Simulation summary

When the point defect Ru(i) in m-HfO2 is calculated with DD-RSH-CAM, the distance from the Ru atom to its nearest neighbour, O (charge +5) is 1.87 Å, the distance from the Ru atom to its nearest neighbour, O (charge +4) is 1.88 Å, the distance from the Ru atom to its nearest neighbour, O (charge +3) is 1.97 Å, the distance from the Ru atom to its nearest neighbour, O (charge +2) is 2.02 Å, the distance from the Ru atom to its nearest neighbour, O (charge +1) is 2.05 Å and the distance from the Ru atom to its nearest neighbour, O (charge 0) is 2.08 Å.
When an isolated system of one neutral titanium atom and one neutral iridium atom (lowest electronic state found, relative to the separated-atom limit) is calculated with scalar-relativistic Hartree-Fock (remark: not checked against measurements; lacks spin-orbit coupling, which matters here), the interaction energy (1.6 Å apart) is 6.875 eV and the interaction energy (1.8 Å apart) is 2.941 eV.
We ran r2SCAN+rVV10 on a surface O atom (bonded to H and Si, and to Al of the adsorbate; donating an H bond to O; 0.1 Å above the adsorbate-free surface's top heavy atom) beside intact adsorbed AlCl3 on (0001) face of low quartz (α-SiO2), terminated by geminal silanols at 9.7 per nm² (coverage = 0.70/nm2) and found that its bond length O-H is 1.01 Å, its bond length O-Si is 1.69 Å, its bond length O-Al (to the adsorbate) is 1.86 Å and its hydrogen-bond length from H to its acceptor (donated to O) is 1.71 Å.
When the gas-phase dissociative electron attachment e⁻ + LaEtCl2 → LaEtCl⁻ (rearranged) + Cl is calculated with B2GP-PLYP-D3(BJ)//ωB97X-D3(BJ) (remark: not checked against measurements), the thermochemical threshold energy at 0 K is 4.46 eV.
We ran DFT-r2SCAN on W [Im-3m] and found that its bulk modulus is 319 GPa. Experiment gives W (Im-3m) a bulk modulus of 300 GPa (single crystal, from single-crystal elastic constants).
We ran DFT-HSE06 on yttrium palladium silicide (YPdSi) [Pmmn] (at the r2SCAN equilibrium geometry, lattice constants ordered a < c < b) and found that its product ρλ of resistivity and mean free path (constant mean free path, along a) is 17.4 ×10⁻¹⁶ Ω m², its product ρλ of resistivity and mean free path (constant mean free path, along b) is 27.7 ×10⁻¹⁶ Ω m², its product ρλ of resistivity and mean free path (constant mean free path, along c) is 43.8 ×10⁻¹⁶ Ω m² and its product ρλ of resistivity and mean free path (constant mean free path, from the conductivity's mean over directions) is 25.8 ×10⁻¹⁶ Ω m².
We ran DFT-HSE06 on substitutional Mo on the B site (Mo_B) in freestanding monolayer h-BN (remark: the conduction band edge is a weakly bound state; such values missed their lab check) and found that its transition level below conduction band (+1/0) is 4.89 eV.
We ran DFT-r2SCAN on an isolated Cu adatom on an (210)-oriented fcc Cu surface (surface reconstruction not considered) (remark: not checked against measurements; this ideal face wouldn't be stable in equilibrium) and found that its Vineyard attempt frequency (along [001]) is 32 THz and its magnitude of the saddle's imaginary frequency (along [001]) is 1.2 THz.
We ran r2SCAN + spin-orbit coupling + a Boltzmann size-effect model on LiIrIn2 [Fm-3m] (averaged over orientations, single crystal with fully diffuse surfaces) (remark: not checked against measurements; its bulk resistivity comes from a calculation that missed its lab check) and found that its square-wire resistivity at 295 K (5 nm wide) is 30.4 μΩ cm, its square-wire resistivity at 295 K (10 nm wide) is 20.3 μΩ cm, its square-wire resistivity at 295 K (20 nm wide) is 15.2 μΩ cm and its square-wire resistivity at 295 K (50 nm wide) is 12.3 μΩ cm.
When W dissolved in intermetallic RuAl [Pm-3m] (chemical-potential range limited by precipitation of the pure elements or by vacancies forming spontaneously, without other compounds as competing phases) is calculated with DFT-r2SCAN (remark: this method missed its lab check; this route is in doubt), the equilibrium activation energy of diffusion by Ru vacancies, from its most stable site (Ru-rich) is 6.11 eV, the equilibrium activation energy of diffusion by Al vacancies, from its most stable site (Ru-rich) is 7.15 eV, the equilibrium activation energy of diffusion by Ru vacancies, from its most stable site (Al-rich) is 2.13 eV and the equilibrium activation energy of diffusion by Al vacancies, from its most stable site (Al-rich) is 8.85 eV.
We ran HSE06 ΔSCF on r2SCAN+rVV10 geometries on an O atom (bonded to C; accepting an H bond from O) of gaseous trifluoroacetylacetone (enol) (Htfac) (isolated molecule) and found that its core-level O 1s binding energy (from the vacuum level, calibrated to one measured line) is 538.00 eV and its core-level O 1s binding-energy shift (relative to O bonded to 2 H in gaseous H2O) is -1.90 eV.
When Pca2₁ HfO2 with 6.25% Sr on cation sites, compensated by vacancies on 3.12% of O sites (zero external stress, single Hf30Sr2O62 SQS cell, concerted ferroelectric switching by O migration across the cation layers via Pbcm) is calculated with r2SCAN+rVV10, the mean travel of the anions relative to the cations is 0.674 Å and the effective charge of an anion over its travel is -2.03 e.
We ran r2SCAN + Boltzmann transport with a constant relaxation time on MgPd2 [Pnma] (r2SCAN structure, axes b < a < c) (remark: this method missed its lab check on Hall coefficients for a constant mean free path; so anisotropic that a polycrystal's value can lie far from the mean) and found that its ordinary weak-field Hall coefficient at 295 K (negative if electron-like) (field along a) is -4.71 ×10⁻¹⁰ m³/C, its ordinary weak-field Hall coefficient at 295 K (negative if electron-like) (field along b) is -3.16 ×10⁻¹⁰ m³/C, its ordinary weak-field Hall coefficient at 295 K (negative if electron-like) (field along c) is -2.52 ×10⁻¹⁰ m³/C and its ordinary weak-field Hall coefficient at 295 K (negative if electron-like) (averaged over directions) is -3.46 ×10⁻¹⁰ m³/C.
We ran PBE0-D3(BJ) on the gas-phase reaction SnH3Cl → SnH2Cl + H and found that its Sn-H distance to the leaving ligand in the reactant is 1.702 Å, its total Wiberg-Mayer bond order to the leaving ligand is 0.93, its relaxed force constant of the bond that breaks is 226 N/m, its Bader charge on the leaving ligand in the reactant is -0.32 e and its electronic dissociation energy to unrelaxed fragments is 315 kJ/mol.
When the reaction AlHMe2 → AlMe2* + H* (dissociative adsorption) on bare Rh(111) (0.99 nm² cell) is calculated with rev-vdW-DF2//r2SCAN+rVV10 (remark: not checked against measurements; its electronic state is in doubt; r2SCAN+rVV10's magnetism here may be an artefact), the reaction energy (from the separated reactants to the product, at the best site found) is -3.09 eV.
When missing oxygen atom in amorphous In-Ga-Zn oxide with In, Ga and Zn in the atomic ratio 1:3:6 (154-atom model no. 6, EF = E_CBM, chemical potential from ½O2) is calculated with DFT-HSE06 (remark: a learned potential made the glass; not checked against measurements; corrected for the glass's own relaxation), the lowest formation energy plus long-range migration barrier (charge +2) is 3.70 eV.
We ran LAK on r2SCAN geometries on an In atom (with a share of the trapped electrons; neighbours O at 2.06, 2.18, 2.21 and 2.35 Å; nearest metal In at 2.77 Å; 3.78 Å from the defect) at interstitial H (charge -1; as a hydroxyl; nearest metals Ga at 2.3 Å, Ga at 2.5 Å, In at 2.7 Å, Ga at 2.9 Å and In at 3.1 Å) in In-Ga-O in the amorphous phase (In:Ga at. ratio 1:2) (remark: such values missed their lab check, which had only other elements; a learned potential made the glass; metals trap two of the electrons, and in HSE06 such forms are almost never as stable as charge +1) and found that its quadrupole coupling C_Q of ¹¹⁵In is 316 MHz and its field-gradient asymmetry η is 0.89.
When rhodium tin boride (Rh6Sn4B) [P63/mmc] (at the r2SCAN equilibrium geometry) is calculated with LAK, the mean Fermi velocity is 4.74 ×10⁵ m/s.
We ran CCSD(T)//ωB97X-D3(BJ) on ion-pair production in the gas phase (e + SbO2Cl → SbO2⁺ + Cl⁻ + e) (remark: not checked against measurements; a ground state's spin is unsure) and found that its thermochemical threshold energy at 0 K is 9.38 eV.
We ran r2SCAN + Landauer transport on S substituting for Ni at the (011) twin boundary in MnP-type NiSi (3.01 solute atoms per nm²) (remark: this method missed its lab check on pure metals' clean boundaries; the solute changed the boundary's structure; may not be converged) and found that its specific resistance added to the clean boundary's is 0.75 fΩ m², its specific resistance is 2.59 fΩ m², its mean electron reflection probability is 59.3 % and its Landauer conductance per area is 0.2289 ×10¹⁵ S/m².
When an inhibitor layer of aniline (bound by aniline → C6H6N* + ½ H2) on clean Co(0001) (surface cell area 1.47 nm²) is calculated with optB88-vdW//r2SCAN+rVV10 (remark: r2SCAN+rVV10 missed its lab check on layers' densities and losses), the saturation coverage (until sites run out or further molecules gain over 1.2 eV less than the first) is 2.7 molecules per nm².
When V_Ge in free-standing monolayer GeS (puckered) is calculated with r2SCAN+rVV10, the most stable charge with Fermi level in mid gap is 0.00 e.
When the asymmetric 43.1° grain boundary (3 -15 5)/(13 -9 3) (Σ37) in fcc Ir is calculated with PBEsol + spin-orbit coupling + Landauer transport (remark: the same calculation in r2SCAN missed its lab check; a form of nearly equal energy has another resistance), the specific resistance is 0.701 fΩ m², the mean electron reflection probability (incident from the (3 -15 5) grain) is 58.0 %, the mean electron reflection probability (incident from the (13 -9 3) grain) is 57.4 % and the Landauer conductance per area is 0.8232 ×10¹⁵ S/m².
When the initial uptake of tricarbonyl(cycloheptatriene)molybdenum after the inhibitor acetylacetone (enol) (100 Pa; a full layer wherever it stays) on clean Mo(110) surface versus an a-SiO2 surface with 4.1 OH groups per nm² (precursor partial pressure 10 Pa) is calculated with transition-state theory on rev-vdW-DF2//r2SCAN+rVV10 (no better than guessing on published processes) (remark: this method missed its lab check on sticking probabilities; first steps on ideal surfaces, not a film's selectivity; one patch of a glass that a learned potential made; the limits are for a further step that takes 1 s or no time; the slab has a lower form; this approach missed its lab check on selectivity; uptake on Mo(110) may be too high; uptake on SiO2 may be too low), the lower limit of log10 of the uptake rate on Mo(110) over that on SiO2 (150 °C) is -21.8, the lower limit of log10 of the uptake rate on Mo(110) over that on SiO2 (250 °C) is -18.2, the lower limit of log10 of the uptake rate on Mo(110) over that on SiO2 (350 °C) is -15.8, the upper limit of log10 of the uptake rate on Mo(110) over that on SiO2 (150 °C) is -20.1, the upper limit of log10 of the uptake rate on Mo(110) over that on SiO2 (250 °C) is -14.4 and the upper limit of log10 of the uptake rate on Mo(110) over that on SiO2 (350 °C) is -10.5.